Calculated properties

aqueous [Ce(C6H4O2)(H2O)7]⁺, tricapped trigonal prismatic, doublet, ligand bound by 2 phenolic O; ligand, in any protonation state: catecholate
functional: B3LYP-D4/C-PCM with no outer waters
O-H bond length of the most positive H: 0.970 Å
zero-point energy: 659.4 kJ/mol
coordination number of Ce: 9

aqueous [TiOCl2(OH)(H2O)2]⁻, distorted octahedral, singlet
functional: B3LYP-D4/C-PCM with no outer waters
O-H bond length of the most positive H: 0.971 Å
zero-point energy: 175.0 kJ/mol
coordination number of Ti: 6

[MoCl(OH)₂(H₂O)₃](aq), quartet state, octahedral geometry
functional: B3LYP-D4/C-PCM with no outer waters
O-H bond length of the most positive H: 0.972 Å
zero-point energy: 259.9 kJ/mol
coordination number of Mo: 6

[Ta(C₃H₆NO₃)(OH)₄](aq), octahedral, singlet, ligand bound by 1 alcohol O and 1 carboxyl O, protonated at amine N; ligand, in any protonation state: L-serinate
functional: B3LYP-D4/C-PCM with no outer waters
O-H bond length of the most positive H: 0.969 Å
zero-point energy: 408.6 kJ/mol
coordination number of Ta: 6